DFT results

formula; symmetry; theory; result; lab value
inverse spinel NiFe2O4; Imma; HSE06, on the structure from r2SCAN+U; electronic dielectric constant 5.34; NiFe2O4 (spinel, Fd-3m): electronic permittivity = 7 (at 5000 nm, real part at about 5 um, above lattice modes, infrared optical constants)
cubic CrSi; P2_13; DFT (r2SCAN); "mass density 5.39 g cm⁻³; ΔE vs. competing phases 70 meV per atom; cohesive energy E_c 4.25 eV/atom; density of states at the Fermi energy 0.39 per eV per atom"; density = 5.38 g/cm³ (B20)
monoclinic Ag2HgGeTe2Se2; C2; r2SCAN+rVV10; B_0 33 GPa; -
orthorhombic MgSnAsP; I2_12_12_1; strained cells' levels (r2SCAN, without spin-orbit coupling); deformation potential Ξ of the conduction band 4.4 eV; -
BaSn(PO4)2; C2/m; hybrid DFT (HSE06); computed min. direct gap 6.16 eV; optical gap = 3.65 eV (UV absorption edge, UV-Vis absorption)
orthorhombic Ho2Mg(001) surface; Cmcm; r2SCAN+rVV10; surface energy σ 1.20 J m-2; -
NiV3O8; P1; r2SCAN+U; "r2SCAN+U BTE phonon MFP at 50% thermal conductivity accumulation at 300 K 31.3 nm; four-phonon contribution to the total scattering rate of heat-carrying phonons at 300 K (BTE, r2SCAN+U) 6.2 %; κ_L/κ_L,bulk for 50 nm grains at 300 K (r2SCAN+U) 61.5 %"; -
Na2VO3; Pnma; DFT (r2SCAN); "shear elastic modulus 38 GPa; E-modulus 97 GPa"; -
rhombohedral Li4TaNb3O12; R3; DFT (r2SCAN); volume 10.6 Å^3/atom; -
orthorhombic BaY2O4; Pnma; DFT (r2SCAN); LTC in the direction of easiest heat flow at 600 K from the phonon Boltzmann equation at the r2SCAN level 4.29 W m-1 K-1; -
Heusler ScCu2Ga; -; phonons alone in r2SCAN, at 300 K; r2SCAN electron mean free path at 300 K 8.1 nm; -
tetragonal Ba5OS4(001) surface; I4; r2SCAN+rVV10; surface energy σ 0.51 J m-2; -
hexagonal HgWN2; P6_3/mmc; DFT (r2SCAN); net magnetic moment μ 0.00 Bohr magnetons per atom; -
corundum-type Mg4Ta2O9; P-3c1; derived from HSE06, and from the Bethe-Salpeter equation (on r2SCAN's bands, from G0W0's gap), with any spin-orbit correction; first bright exciton energy with spin-orbit correction 5.80 eV; -
orthorhombic Na2CdTeS; Ima2; hybrid DFT (HSE06); computed min. direct gap 2.41 eV; -
orthorhombic CuGaSeS; I2_12_12_1; derived from AMSET without the carriers' screening of phonons (r2SCAN's bands fitted to HSE06's, with spin-orbit coupling), and from the phonons' Boltzmann equation (r2SCAN); dimensionless figure of merit at 600 K, optimised over electron concentration, with the phonon thermal conductivity scaled from 300 K 0.116; -